First-principles data

## Au2Ti (P6/mmm, #191)
PBEsol results
remark: without LO-TO splitting
top zone-centre optical mode: 179 1/cm

## RbSbTe2 (R3m, #160)
vdW-DF2 results
remark: without LO-TO splitting
top zone-centre optical mode: 136 1/cm